compound	space group	system	functional	remark	result
H-covered Si(111) with one adatom bound to each topmost Si	-	etch step (*Si)SiH2F + HF(g) + H2O(g) → *SiH + H2O(g) + SiH2F2(g) (HF breaking the last Si-Si back bond, with H2O as the proton's relay), 1.15 nm² cell	transition-state theory on HSE06-D3(BJ)//r²SCAN+rVV10 with a ωB97M-V cluster correction	r2SCAN+rVV10 missed its lab check on barriers	log10 of the rate constant of crossing the barrier in s⁻¹ (from the adsorbed state, 25 °C) -7.6; log10 of the rate constant of crossing the barrier in s⁻¹ (from the adsorbed state, 250 °C) -0.2; log10 of the rate constant of crossing the barrier in s⁻¹ (from the adsorbed state, 600 °C) 3.6
gas-phase ion-pair formation e⁻ + GeH3(NEt2) → GeH2(NEt2)⁺ + H⁻ + e⁻	-	-	B2GP-PLYP-D3(BJ)//ωB97X-D3(BJ)	not checked against measurements	thermochemical threshold energy at 0 K 8.97 eV
SiO2/Si0.75Ge0.25(001) strained to Si	-	Ge atom (bonded to 4 Si at 2.41 to 2.66 Å; 2.4 Å from the defect's centre; 2.3 Å into the Si0.75Ge0.25 from the interface) at a Ge vacancy (charge 0; 0.5 Å into the Si0.75Ge0.25 from the interface) in a stack	PBEsol ΔSCF on HSE06 geometries	atoms' shifts narrowly missed their lab check; one small model of the interface; the alloy is an ordered stand-in; atoms move off their sites	core-level Ge 2p binding-energy shift (relative to the same atom without the defect) 0.07 eV; initial-state part of the Ge 2p shift (relative to the same atom without the defect) 0.15 eV; final-state (screening) part of the Ge 2p shift (relative to the same atom without the defect) -0.08 eV
Pca2₁ ZrO2 with 6.25% Ga on cation sites, compensated by vacancies on 1.56% of O sites	-	(001) film at -1% biaxial strain, one quasi-random Zr30Ga2O63 cell	r²SCAN+rVV10	-	effective coordination number of Ga 5.1; mean bond length of Ga 1.962 Å; effective coordination number of Zr 6.6; mean bond length of Zr 2.133 Å; effective coordination number of O 3.3; mean bond length of O 2.122 Å
gaseous CH3CH(CH3)CH2CH(CH3)CH3	-	-	PBE0-D3(BJ)	-	shortest C-H distance 1.090 Å; longest C-H distance 1.10 Å; shortest C-C distance 1.520 Å; longest C-C distance 1.53 Å
amorphous oxide with a metal composition of In:Ga:Zn = 3:1:1	-	O atom (bonded to 4 In; 3.86 Å from the defect) at an O vacancy (charge +2; the missing O was bonded to 3 In; nearest metals In at 2.2 Å, In at 2.2 Å, In at 2.7 Å, In at 3.4 Å and In at 3.6 Å)	HSE06 on r²SCAN geometries	such values missed their lab check; a learned potential made the glass; includes a lasting rearrangement of the glass	quadrupole coupling C_Q of ¹⁷O 1.77 MHz
gas-phase reaction Y(NEt2)3 + H2O → Y(NEt2)2(OH) + HNEt2	-	-	ωB97M(2)//PBE0-D3(BJ)	not checked against measurements	reaction enthalpy at 298 K -67.6 kJ/mol
amorphous oxide with a metal composition of In:Ga:Zn = 2:3:1	-	O atom (bonded to 1 In and 2 Ga at 1.84 to 2.14 Å), defect-free, quenched sample 1	r²SCAN with semicore states	such values missed their lab check; a learned potential made the glass	quadrupole coupling C_Q of ¹⁷O 5.94 MHz
amorphous-phase In2O3	-	O atom (bonded to 3 In at 2.10 to 2.12 Å), defect-free, quenched sample 4	DFT-r2SCAN	such values missed their lab check; a learned potential made the glass	quadrupole coupling C_Q of ¹⁷O 4.89 MHz; field-gradient asymmetry η 0.20
wurtzite-type GaN with lanthanum substituted on 8.33% of the cation sites	-	stress-free, one quasi-random Ga44La4N48 cell, uniform polarization reversal through the layered hexagonal structure	DFT-PBEsol	the same calculation in r2SCAN+rVV10 missed its lab check; real films switch at far lower fields	intrinsic coercive field from the path's steepest slope (forward) 34.9 MV/cm; intrinsic coercive field from the path's steepest slope (backward) 34.9 MV/cm
titanium nitride	Fm-3m, no. 225	vacancy-mediated migration of Na, on Ti's site, paired with a vacancy of Ti	DFT-r2SCAN	not checked against measurements	solute-vacancy binding energy (positive if they attract) -0.03 eV
bare Pt(111)	-	O atom (in ClMoO2; bonded to Mo, and to Pt of the surface) of the adsorbed product of the step MoO2Cl2 → MoO2Cl* + Cl*, coverage 0.94 per nm²	r²SCAN+rVV10	the program warned about the relaxation's electronic state; the product may have lower forms	bond length O-Mo 1.77 Å; bond length O-Pt (to the surface) 2.11 Å; height above the adsorbate-free surface's top heavy atom 2.2 Å
gas-phase reaction Al(CH3CH(CH2)CH3)2Cp → Al(CH3CH(CH2)CH3)2 + Cp	-	-	PBE0-D3(BJ)	not checked against measurements	reaction enthalpy at 298 K 330.3 kJ/mol; reaction entropy at 298 K and 1 bar 202 J/(mol K)
isolated HfO2(101) slab of 5 cation layers cleaved from the bulk polar orthorhombic Pmn21 phase	-	indexed on a 3.4 × 5.1 × 3.8 Å cell, bare, faces named by its polarization as cut	r²SCAN on r²SCAN+rVV10 geometries	not checked against measurements; the film left that phase as it relaxed, and what it became depends on the search	excess energy per surface area (mean of both faces, relative to the crystal) 1.459 J/m²; energy relative to the bulk monoclinic (P21/c) phase 601.1 meV per cation; vacuum level at the polarization's positive face minus that at its negative face -0.04 eV
rutile TiO2 with 2 Al for Ti and 1 O vacancy in 16 formula units	-	lowest arrangement found, (101) film at +2% biaxial strain, space group P1, the ideal rutile cell's axes, single domain at 0 K and fixed strain	DFT-PBEsol	the same calculation in r2SCAN+rVV10 missed its lab check; the rutile cell can't hold a distortion that may lower it; for one orientation of the dopants; the cell is polar, so this may be a frozen ferroelectric's response; undoped rutile TiO2 comes out much too soft	mean static permittivity 107; static permittivity normal to the film 138; static permittivity along a 91.3; static permittivity along b 99.8; static permittivity along c 131
SiH4 on GaN(0001) terminated by a 3:1 mix of OH and H2O on the top Ga atoms	-	coverage 0.95 per nm², reacted: split into SiOH4 (with OH from the surface, unbound) and H (on Ga), 1 Si-H bond opened	ωB97M-V//r²SCAN+rVV10	not checked against measurements; the slab has an unscreened polarization field; the surface is metastable, as it has a lower form; other products may be lower	reactive adsorption energy from the gas (negative if exothermic) -0.76 eV
4H-SiC	P63mc	B on Si's site next to interstitial H, 4H polytype, charge -1, spin 1/2, on the hexagonal site of Si, about C3v symmetry, nucleus: Si with 4 C at 1.88 to 1.89 Å, 4.77 Å from the atom with the most spin, mean of 3 alike	r²SCAN on HSE06 geometries	-	net spin on the atom (in its Voronoi cell) 0.002 electrons
CH3C(C)CC(CH)CH3* fragmentation step giving CH3C(C)CCCH3* + CH* on an Ru(10-11) slab	-	-	harmonic transition-state theory on RPBE//rev-vdW-DF2	-	log10 of the forward rate constant in s⁻¹ (200 °C) 6.2; log10 of the forward rate constant in s⁻¹ (300 °C) 7.4; log10 of the forward rate constant in s⁻¹ (400 °C) 8.2; log10 of the backward rate constant in s⁻¹ (300 °C, per site at unit coverages) -0.5
FE Hf0.5Zr0.5O2(111) (Pca2_1) between (111)-oriented nickel plates with no voltage across them	-	6 cation planes thick, ordered alloy, fcc Ni strained to fit the film, abrupt single-domain model, polarization counted from cubic fluorite	PBEsol with a finer k-mesh on r²SCAN+rVV10 geometries	the same calculation in HSE06 missed its lab check	electron barrier (interface that the polarization points away from) 1.45 eV; electron barrier (interface that the polarization points toward) 1.50 eV; hole barrier (interface that the polarization points away from) 2.57 eV; hole barrier (interface that the polarization points toward) 2.52 eV
reaction HBr* → Br* + H* on Si-terminated C54-TiSi2(111)	-	-	rev-vdW-DF2	this method missed its lab check; the saddle is mainly another motion than the bond's breaking	activation barrier from the adsorbed reactant 0.00 eV; energy of the transition state relative to the gas-phase reactant -0.26 eV
H-covered Pd(111) at a coverage of 3.8 H atoms/nm², starting from the clean surface	-	reaction 1/2 H2(g) → H(surface), 0.79 nm² cell	RPBE//r²SCAN+rVV10	r2SCAN+rVV10 missed its lab check; its electronic state is in doubt; r2SCAN+rVV10's magnetism here may be an artefact	mean reaction energy (from zero up to this coverage) -0.36 eV; mean reaction energy (from 1.3 per nm² up to this coverage) -0.37 eV
gas-phase reaction HfCpCl3 + cyclo[NHSiH2NHSiH2] → Hf(cyclo[NSiH2NHSiH2])CpCl2 + HCl	-	second reactant: a molecular model of a silazane ring of two Si; surface modeled: silicon nitride	ωB97X-D3(BJ)	-	Hf-Cl distance (reacting bond in the first reactant) 2.35 Å; Hf-Cl Mayer bond order (reacting bond in the first reactant) 1.10; Hirshfeld charge on the Hf in the first reactant 0.56 e
amorphous InGaZnO4 with 6.9 OH per nm²	-	tetrakis(dimethylamido)hafnium adsorbed on a full inhibitor layer of (dimethylamino)trimethylsilane (bound by SiMe3(NMe2) + H* → SiC3H9* + C2H7N; 3.4 per nm²), less one molecule per cell,, 1.16 nm² cell	transition-state theory on r²SCAN+rVV10	not checked against measurements; one patch of a glass that a learned potential made; the slab has a lower form; with estimated vibrations	Arrhenius activation energy of molecular desorption (250 °C) 0.69 eV; log10 of the prefactor of molecular desorption in s⁻¹ (250 °C) 19.1; log10 of the rate constant of molecular desorption in s⁻¹ (150 °C) 10.9; log10 of the rate constant of molecular desorption in s⁻¹ (250 °C) 12.5
HF-induced Si–Si bond scission in the silicon model cluster Si(SiH3)2(OH)–SiH3 in the aqueous phase	-	6 further explicit waters, etchant at 1 mol/L, associative path	ωB97M-V/C-PCM//B3LYP-D4	this method missed its lab check	Gibbs energy of the reactant complex relative to the separated reactants (25 °C) 25.7 kJ/mol; Gibbs energy of the first transition state relative to the separated reactants (Si-F forms, 25 °C) 70.4 kJ/mol; Gibbs energy of the first intermediate relative to the separated reactants (adduct, 25 °C) 63.5 kJ/mol; Gibbs energy of the second transition state relative to the separated reactants (Si-Si breaks, 25 °C) 106.3 kJ/mol; Gibbs energy of the second intermediate relative to the separated reactants (with the bond broken and a new group on the center, 25 °C) 93.7 kJ/mol; Gibbs energy of the product complex relative to the separated reactants (25 °C) -74.1 kJ/mol
SrTiO3 perovskite	-	stress-free, space group Cc, pseudocubic axes a ≤ b ≤ c	r²SCAN+rVV10	not checked against measurements; its symmetry isn't settled; from finite fields, so perhaps 2-3% low	optical permittivity along a 5.52; optical permittivity along b 5.55; optical permittivity along c 5.55
Rh(111) (clean surface)	-	surface Rh atom (bonded to 9 Rh, and to Cl of the adsorbate; level with the adsorbate-free surface's top heavy atom; one of 3 alike) beside reacted SiMe3Cl (split into C2H6Si (on Rh), CH3 (on Rh) and Cl (on Rh)), coverage 1.01 per nm²	r²SCAN+rVV10	other products may be lower	shortest bond length Rh-Rh 2.66 Å; longest bond length Rh-Rh 2.71 Å; bond length Rh-Cl (to the adsorbate) 2.45 Å
Cl-covered Ge(111)	-	reaction H2(g) + Cl* → H* + HCl(g) (exchange with a surface group; the two bonds swap partners) at a surface Ge atom, 1.25 nm² cell	transition-state theory on rev-vdW-DF2//r²SCAN+rVV10	not checked against measurements	log10 of the rate of crossing the barrier in s⁻¹ (from the gas at 1 Torr, per free site, 300 °C) -12.9; log10 of the rate of crossing the barrier in s⁻¹ (from the gas at 1 Torr, per free site, 400 °C) -10.3; log10 of the rate of crossing the barrier in s⁻¹ (from the gas at 1 Torr, per free site, 500 °C) -8.5
amorphous oxide with a metal composition of In:Ga:Zn = 3:2:1	-	O atom (neighbours Ga at 1.89 Å (which has 3 O), Zn at 1.93 Å (4 O), In at 2.11 Å (5 O); 3.18 Å from the defect) at an O vacancy (charge 0; the missing O was bonded to 2 In, 1 Ga and 1 Zn; nearest metals Zn at 1.7 Å, Ga at 1.7 Å, In at 2.6 Å, In at 3.0 Å and In at 3.7 Å)	DFT-r2SCAN	such values missed their lab check; a learned potential made the glass	quadrupole coupling C_Q of ¹⁷O 5.57 MHz; field-gradient asymmetry η 0.70
molybdenum	Im-3m, no. 229	solute Co on the (110) surface, unreconstructed, with the step along [1-11], on the vicinal (5 4 -1) surface with terraces 11.5 Å wide, one Co per 8.1 Å of step, with Co in place of a step-edge Mo atom	DFT-PBEsol	converged only to about 0.04 eV	change in the work function from the clean surface's -0.01 eV
interstitial O in amorphous In-Ga-Zn oxide (In:Ga:Zn = 1:3:2)	-	at a site where it rests at charge 0 as a peroxide ion, with O bonded to Ga at 1.87 Å, Zn at 2.13 Å, In at 2.46 Å, and O bonded to In at 2.18 Å, In at 2.26 Å, Fermi level at the conduction band minimum, against ½O2	HISS	a learned potential made the glass; not checked against measurements, and a related check on crystals missed; a single hole may be bound too weakly; one site in one model	formation energy (charge -1) -0.57 eV
N DB with three Ga back bonds near the SiO2/GaN interfaces on the polar faces	-	1.1 Å into the GaN from interface 2, the N face, (000-1), of GaN against SiO2	TASK	one site in one model; one charge is only metastable; the same calculation in HSE06 failed its lab check on Si and SiC	transition level above valence band of GaN (+1/0) -0.84 eV
amorphous ternary oxide containing indium and zinc in a mole ratio of 1 to 1	-	O atom (bonded to 3 Zn; to 4 Zn without the defect; 1.45 Å from the defect) at interstitial H (charge +1; as a hydroxyl; nearest metals Zn at 2.4 Å, In at 2.5 Å, Zn at 2.6 Å, In at 2.7 Å and Zn at 2.7 Å)	DFT-r2SCAN	such values missed their lab check; a learned potential made the glass; includes a lasting rearrangement of the glass; the sign means little, as η is near 1	quadrupole coupling C_Q of ¹⁷O 2.36 MHz; field-gradient asymmetry η 0.93